DFT results

r²SCAN+U gives ScCr(BO3)2 [R-3] (remark: the magnetic order is undecided) a maximum atomic magnetic moment μ_max of 2.48 μ_B, a Js of 0.37 T and a min(E_non-FM) − EFM of 0.0 meV per magnetic atom.

r²SCAN+U gives TiCu2Gd2PrLaO10 [P21, monoclinic] (remark: 4f moments left out) a maximum atomic magnetic moment μ_max of 6.84 μ_B, a Js of 0.00 T and a min(E_non-FM) − EFM of -77.8 meV per magnetic atom.

r2SCAN predicts that Al4Co2Mn [R-3m, rhombohedral] has a maximum atomic magnetic moment μ_max of 3.17 μ_B, a Js of 0.00 T, an absolute value of the spin polarization at EF of 0.00 % and a min(E_non-FM) − EFM of -15 meV per magnetic atom.

r²SCAN+U gives Ba2Ca3Cu4HgO10 [P4/mmm] a maximum atomic magnetic moment μ_max of 0.55 μ_B, a Js of 0.00 T and a min(E_non-FM) − EFM of -153 meV per magnetic atom.